DFT results

Compound	Space group	System	Functional	Remark	Transition level above valence band (+3/+2) [eV]	Pressure coefficient of the transition level's height above the valence band (+3/+2) [meV/GPa]	Pressure coefficient of the transition level's depth below the conduction band (+3/+2) [meV/GPa]
monoclinic hafnia	P2$_{1}$/c	interstitial Ti atom, global-minimum configuration found for each charge state	DD-r²SCAN	the spin is unsure; not checked against measurements	3.68	-6	14